PET-OMat-S (machine-learned potential) gives AgVP2 (R-3m) a softest optical mode frequency at q = 0 (negative if unstable) of -55.17 1/cm.
PET-MAD-S 1.6+D3(BJ) (machine-learned potential) gives CuAu-ordered AlGaN2 (P-4m2) (+2% biaxial strain in the (001) plane, other dimensions held) a softest optical mode frequency at q = 0 (negative if unstable) of 264.3 1/cm.
PET-MAD-S 1.6+D3(BJ) (machine-learned potential) gives tetradymite-type Sb2SeTe2 (R-3m) (+3.6% uniaxial strain along [0001], other dimensions held) a softest optical mode frequency at q = 0 (negative if unstable) of 42.29 1/cm.
Stillinger-Weber (force field) gives HgZnTe2 (R3m) (+2.4% biaxial strain in the (11-20) plane) a softest optical mode frequency at q = 0 (negative if unstable) of 46.22 1/cm.
GGA-PBEsol predicts that CdAs2O6 (P-31m) (+3% biaxial strain in the (0001) plane) has a softest optical mode frequency at q = 0 (negative if unstable) of 120.7 1/cm, an average ε_∞ of 4.501 and a n_∞ (orientational average) of 2.122.
GGA-PBE gives niobium monophosphide (NbP) (I41md) (+3% biaxial strain in the (110) plane) a softest optical mode frequency at q = 0 (negative if unstable) of 167.1 1/cm.
PET-OMat-S (machine-learned potential) predicts that TaIr2NiSi4 (Pm) has a softest optical mode frequency at q = 0 (negative if unstable) of 69.43 1/cm.
GGA-PBEsol predicts that tin antimonide (SnSb) (P6/mmm) (at 1.5 GPa) has a softest optical mode frequency at q = 0 (negative if unstable) of 18.26 1/cm.
MACE-MPA-0 (machine-learned potential) predicts that Ca2ZrTiO4S2 (I4mm) has a softest optical mode frequency at q = 0 (negative if unstable) of 136.6 1/cm.
MACE-MPA-0 (machine-learned potential) gives LiInPb2O6 (Pmm2) a softest optical mode frequency at q = 0 (negative if unstable) of -62.54 1/cm.
PET-OMat-S (machine-learned potential) gives TiCr3N4 (Pm-3m) (remark: not the ground state) a softest optical mode frequency at q = 0 (negative if unstable) of 87.36 1/cm.
rev-vdW-DF2 predicts that β-tin(II) sulfide (Cmcm) (+1.6% uniaxial strain along [001], other dimensions held) has a softest optical mode frequency at q = 0 (negative if unstable) of -85.11 1/cm.
PET-OMat-S (machine-learned potential) predicts that a sheet of GeSSe (-1.5% biaxial strain in its plane) has a softest optical mode frequency at q = 0 (negative if unstable) of 126.8 1/cm.
PET-OMAD-S (machine-learned potential) predicts that W2CTa (R-3m) has a softest optical mode frequency at q = 0 (negative if unstable) of 68.88 1/cm.
GGA-PBE predicts that MgCd2Zn2S5 (R3m) has a softest optical mode frequency at q = 0 (negative if unstable) of 34.91 1/cm, an average ε_∞ of 5.586 and a n_∞ (orientational average) of 2.364.
DFT-LDA predicts that Sc2In2GaN5 (R3m) has a softest optical mode frequency at q = 0 (negative if unstable) of 79.72 1/cm.
MACE-MPA-0+D3(BJ) (machine-learned potential) predicts that Li2BiNbO6 (R-3) has a softest optical mode frequency at q = 0 (negative if unstable) of 119.2 1/cm.
Tersoff (force field) gives 4H-germanium (P63/mmc) (+3% biaxial strain in the (10-10) plane) a softest optical mode frequency at q = 0 (negative if unstable) of 74.15 1/cm.
MACE-MPA-0 (machine-learned potential) predicts that Sc5CoSb3 (P63/mcm) has a softest optical mode frequency at q = 0 (negative if unstable) of 28.20 1/cm.
SevenNet-0+D3(BJ) (machine-learned potential) gives InGa3Te2Se2 (P3m1) (-2.4% biaxial strain in the (0001) plane, other dimensions held) a softest optical mode frequency at q = 0 (negative if unstable) of 16.22 1/cm.
CHGNet 0.3.0 (machine-learned potential) gives WO3 (Pm-3m) (-1% biaxial strain in the (110) plane) a softest optical mode frequency at q = 0 (negative if unstable) of -163.3 1/cm.
GGA-PBEsol gives PbSiGe2 (P-4m2) a softest optical mode frequency at q = 0 (negative if unstable) of 50.10 1/cm.
RPBE predicts that InGaAlP3 (P3m1) has a softest optical mode frequency at q = 0 (negative if unstable) of 61.67 1/cm.
GGA-PBE gives GaAlAsSb (R3m) (+1.6% biaxial strain in the (0001) plane) a softest optical mode frequency at q = 0 (negative if unstable) of 56.28 1/cm.
GGA-PBEsol predicts that InGa2Sb3 (P3m1) has a softest optical mode frequency at q = 0 (negative if unstable) of 31.70 1/cm.
MACE-MPA-0+D3(BJ) (machine-learned potential) predicts that Cu2InAlO4 (P-3m1) (+3.6% uniaxial strain along [1-100], other dimensions held) has a softest optical mode frequency at q = 0 (negative if unstable) of 48.56 1/cm.
CHGNet 0.3.0 (machine-learned potential) gives CaTi2GeO6 (Fm-3m) (at 9 GPa) a softest optical mode frequency at q = 0 (negative if unstable) of -348.5 1/cm.
PET-OMat-S (machine-learned potential) predicts that InSc4N5 (I4/m) has a softest optical mode frequency at q = 0 (negative if unstable) of 165.8 1/cm.
GGA-PBEsol predicts that K3LaBr6 (Fm-3m) has a softest optical mode frequency at q = 0 (negative if unstable) of -55.55 1/cm.
vdW-DF-C09 gives nickel monotelluride (NiTe) (P63/mmc) (on the lattice of CrTe) a softest optical mode frequency at q = 0 (negative if unstable) of 41.81 1/cm.
PET-OMat-S (machine-learned potential) gives Pt2NCl (P-4m2) (-0.8% biaxial strain in the (001) plane) a softest optical mode frequency at q = 0 (negative if unstable) of 99.71 1/cm.
PET-OMat-S (machine-learned potential) gives a nanosheet of Bi2SeTe2 a softest optical mode frequency at q = 0 (negative if unstable) of 35.91 1/cm.